Within r2SCAN, B11 Ni2 Ta2 Ti3 (No. 44) is found to have a density ρ of 7.59 g/cm3, a decomposition energy ΔE_d (compound minus competing phases) of 177 meV per atom, a cohesive energy per atom of 6.66 eV/atom and a density of states at the Fermi level of 0.24 per eV per atom.